GFN1-xTB (tight binding) predicts that hexagonal diamond Si (space group P63/mmc) (+2.25% shear strain between [0001] and [1-100]) has a hole effective mass (harmonic mean over directions) of 0.374 mₑ, an elastic strain energy of 1.207 meV atom⁻¹ and a stress in shear of 0.777 GPa. When unstrained Si (Fd-3m) is measured, the hole mass is 0.49 m_e (300 K).
r2SCAN+rVV10 gives Cu1 Ge1 O1 S1 (space group #129) a ΔH<sub>f</sub> of -0.57 eV per atom.